Compound; System; Theory; Remark; ⟨τph-def⁻¹⟩ at 2 THz [ns⁻¹]; ⟨τph-def⁻¹⟩ at 3 THz [ns⁻¹]; ⟨τph-def⁻¹⟩ at 4 THz [ns⁻¹]; ⟨τph-def⁻¹⟩ at 6 THz [ns⁻¹]; ⟨τph-def⁻¹⟩ at 8 THz [ns⁻¹]; ⟨τph-def⁻¹⟩ at 12 THz [ns⁻¹]
3C-SiC; Zn_C defect, charge +1, 3 unpaired electrons, no free-carrier scattering, 1e20 defects/cm³; r²SCAN + T-matrix and Boltzmann transport; "this method missed its lab check on dopants that give free carriers; the defect's scattering is probably a little low; leaves out scattering by the defect's spin or reorientation"; 0.60; 7.6; 410; 59; 110; 120